Calculated properties

When a neutral Au vacancy in AuGa5La (P4/mmm) (28-atom cell) is calculated with DFT (r2SCAN), the density of states within about 0.4 eV of the Fermi level is 0.407 states/eV per atom.

When In3IrRh2 (Cmmm) is calculated with DFT (r2SCAN), the volume is 16.5 Å³ per atom.